Simulation summary

We ran HSE06 on Ta on Si's site in diamond cubic Si [Fd-3m] (charge -1, spin 1, about Td symmetry, nucleus: Si with 4 Si at 2.34 to 2.36 Å, 3.89 Å from the atom with the most spin, mean of 12 alike) and found that its ∫(ρ↑ − ρ↓) dV over the atom's Voronoi cell is 0.017 electrons, its s-orbital spin population in the atom's PAW sphere is 0.006 electrons and its p-orbital spin population in the atom's PAW sphere is 0.004 electrons. When a H–Cl defect pair (H_i–Cl_C) in 4H-SiC [P6_3mc, No. 186] (4H polytype, charge +1, spin 1/2, on the quasi-cubic site of C, about C1 symmetry, nucleus: Si with 3 C at 1.83 Å, 1 Cl at 2.51 Å and 2 Si at 2.61 to 2.62 Å, with the most spin) is calculated with PBEsol on HSE06 geometries, the ∫(ρ↑ − ρ↓) dV over the atom's Voronoi cell is 0.277 electrons.